First-principles data

* InGaZnO₄ in the amorphous phase, O atom (bonded to 1 In, 1 Ga and 1 Zn; 3.51 Å from the defect) at an O vacancy (charge +2; the missing O was bonded to 2 In and 1 Ga; nearest metals In at 2.3 Å, In at 2.5 Å, Ga at 3.0 Å, In at 3.2 Å and Ga at 3.4 Å): LAK on r2SCAN geometries (remark: such values missed their lab check; a learned potential made the glass) quadrupole coupling C_Q of ¹⁷O 4.66 MHz